First-principles data

clean Rh(111), surface Rh atom (bonded to 9 Rh, and to O of the adsorbate; 0.1 Å above the adsorbate-free surface's top heavy atom; one of 6 alike) beside the adsorbed product of the step O2 → O* + O* (O2 dissociates at its O-O bond), coverage 1.01 per nm² by r²SCAN on r²SCAN+rVV10 geometries (remark: the product may have lower forms) -> initial-state Bader charge of Rh (no core hole) 0.20 e, Bader charge of Rh with the core hole (hole charge included) 0.06 e, difference between the highest and lowest initial-state Rh 3d5/2 shifts of like atoms 0.13 eV